Computed values

r2SCAN meta-GGA run on Sr2PtSbO6 (C2/m) finished: convex hull distance ΔE_hull = 64 meV/atom, atomization energy per atom = 4.92 eV/atom, ρ_calc = 6.93 g/cm^3, formation energy with SOC = -2.037 eV/atom
r2SCAN meta-GGA run on CaPdAg₃ (No. 11) finished: R(450 nm) = 49 %, R(550 nm) = 57 %, R(633 nm) = 69 %, R(650 nm) = 71 %
r²SCAN + spin-orbit coupling run on lopezite (K₂Cr₂O₇) finished: valence-band spin-splitting energy = 0.00 meV, linear-in-k valence-band spin-splitting parameter = 0.00 eV Å, conduction-band spin splitting = 0.00 meV, conduction-band spin-splitting constant α = 0.00 eV Å
r²SCAN+rVV10 run on Ca₂Sc₂Bi₂S (No. 139) finished: bare intraband plasma frequency ħω_p = 2.45 eV, lowest principal unscreened plasma frequency = 1.24 eV, lowest plasmon frequency = 13.67 eV, solar energy absorption of an opaque layer = 62 %, T_vis of a 10 nm film = 40 %, width of the hyperbolic region = 0.00 eV
r2SCAN meta-GGA run on Zr₃Si (No. 62) finished: Bader volume averaged over Zr sites = 19.5 Å³, Bader volume averaged over Si sites = 25.2 Å³
r2SCAN meta-GGA run on DyOs₂Si₂ (No. 139) finished: avg. Bader charge (Dy) = 1.71 e, avg. Bader charge (Os) = -1.54 e, avg. Bader charge (Si) = 0.69 e
r²SCAN+rVV10 run on BaLaAuTe3 (P21/m) finished: n-type DOS effective mass = 0.56 m_0, NC (300 K) = 1e+19 per cm³, energy difference between the first and second conduction bands = 0.37 eV, hole effective mass mh* = 0.70 m_0, DOS effective mass m*_DOS (holes) = 1.5 m_0, effective density of states for holes at T = 300 K = 4.6e+19 per cm³
r²SCAN+rVV10 run on AgSnSe (P21/c) finished: E_f = -0.2 eV/atom
r2SCAN meta-GGA run on Cu₂Au₃ (No. 71) finished: E_f = 0.0 eV/atom
r2SCAN meta-GGA run on NaAgCl2 (R-3m) finished: energy offset between the first and second valence bands = 0.00 eV
r²SCAN+rVV10 shifted to the HSE06 gap run on C₆H₈FeN₈O₂S₂ (No. 15) finished: photon energy at which the direct absorption coefficient reaches 1 μm⁻¹ = 3.88 eV, theoretical energy difference ΔE (absorption onset minus band gap) = 0.74 eV, photon energy at which the direct absorption coefficient reaches 10 μm⁻¹ = 5.31 eV, direct contribution to the absorption coefficient at 589 nm = 0.00 per μm, theoretical maximum power conversion efficiency of a 0.5 μm thick solar cell from direct absorption = 0.6 %
r²SCAN+rVV10 run on La4Pt2I3 (P-3m1) finished: Bader volume averaged over La sites = 23.9 Å³, Bader volume averaged over Pt sites = 35.4 Å³, Bader volume averaged over I sites = 46.5 Å³
r²SCAN+rVV10 run on Y₄NiTeSe₂ (No. 10) finished: bare intraband plasma frequency ħω_p = 2.64 eV, lowest principal unscreened plasma frequency = 2.29 eV, lowest plasmon frequency = 15.64 eV, solar energy absorption of an opaque layer = 59 %, T_vis of a 10 nm film = 54 %, width of the hyperbolic region = 0.00 eV
r²SCAN+rVV10 run on K3Ce2ErS6 (C2/m) finished: CBM effective mass = 1.50 m_0
r²SCAN+U run on Na₈Fe₂O₇ (No. 14) finished: theoretical minimum direct energy gap = 2.52 eV
r²SCAN shifted to the HSE06 gap run on LiCdPO₄ (No. 33) finished: static refractive index n(0) = 1.68, optical dielectric constant = 2.81, RI at 589 nm = 1.69, long-wavelength refractive-index anisotropy = 0.010, Δn at 589 nm = 0.011, Abbe number Vd = 65
r²SCAN+U run on LaCrSbO6 (Cc) finished: avg. Bader charge (La) = 2.31 e, avg. Bader charge (Cr) = 2.10 e, avg. Bader charge (Sb) = 3.05 e, avg. Bader charge (O) = -1.24 e
r2SCAN meta-GGA run on Fe₃Ni₄Zn (No. 47) finished: spontaneous magnetization = 1.43 T, electron spin polarisation at εF = -47 %
r²SCAN+rVV10 shifted to the HSE06 gap run on Tl3Pb2NpS6 (C2/m) finished: static refractive index n(0) = 3.09, optical dielectric constant = 9.54, RI at 589 nm = 3.13, long-wavelength refractive-index anisotropy = 0.163, Δn at 589 nm = 0.432, photon energy at which the direct absorption coefficient reaches 1 μm⁻¹ = 1.41 eV
r2SCAN meta-GGA run on Y2FeZn (P4/mmm) finished: spontaneous magnetization = 0.23 T, electron spin polarisation at εF = -41 %
r²SCAN+rVV10 run on Co₂NbTe₃ (No. 11) finished: Bader volume averaged over Co sites = 12.9 Å³, Bader volume averaged over Nb sites = 14.5 Å³, Bader volume averaged over Te sites = 32.6 Å³
r2SCAN meta-GGA run on V4Ru5In (P4/mmm) finished: D(EF) = 0.85 per eV per atom
r2SCAN meta-GGA run on HoCuAl (No. 189) finished: atomic volume = 19 Å³/atom
r2SCAN meta-GGA run on NaSr₃IrO₆ (No. 167) finished: Ir 5d orbital occupancy per atom = 6.4, band center ε_5d − E_VBM of occupied Ir states = -4.54 eV, O 2p orbital occupancy per atom = 5.1, band center ε_2p − E_VBM of occupied O states = -3.17 eV
HSE06 hybrid DFT run on K2RuOF4 (Pbam) finished: theoretical electronic band gap = 2.7 eV
r2SCAN meta-GGA run on La₆IrPt₅ (No. 12) finished: nearest-neighbour La–Ir distance = 2.92 Å, nearest-neighbour La–Pt distance = 2.99 Å
r²SCAN shifted to the HSE06 gap run on IrS₂Br (No. 166) finished: static refractive index n(0) = 3.39, optical dielectric constant = 11.5, RI at 589 nm = 4.70, long-wavelength refractive-index anisotropy = 1.321, Δn at 589 nm = 3.303, photon energy at which the direct absorption coefficient reaches 1 μm⁻¹ = 2.10 eV
r2SCAN meta-GGA run on HfPtGa (P-62m) finished: bulk modulus B0 = 178 GPa
r2SCAN meta-GGA run on AuPCl₄ (No. 14) finished: bandgap (r2SCAN, SOC not included) = 2.40 eV
r²SCAN+rVV10 run on NH4BC4N4 (I41/a) finished: convex hull distance ΔE_hull = 377 meV/atom, atomization energy per atom = 5.02 eV/atom, ρ_calc = 1.27 g/cm^3; vs observed: density 1.177 g/cm³ (tetragonal, calculated from X-ray cell)
r²SCAN shifted to the HSE06 gap run on Hf₂CoRhAs₂ (No. 6) finished: refractive index along the b axis at 589 nm = 4.67, n (E ∥ a, λ = 589 nm) = 4.68, index of refraction at 589 nm for light polarized perpendicular to the ab-plane = 4.75
r2SCAN meta-GGA run on RhIr₂ (No. 71) finished: bare intraband plasma frequency ħω_p = 8.75 eV, lowest principal unscreened plasma frequency = 8.38 eV, −Re(ε)/Im(ε) at a wavelength of 633 nm = 0.70, solar energy absorption of an opaque layer = 19 %, T_vis of a 10 nm film = 8 %, width of the hyperbolic region = 0.00 eV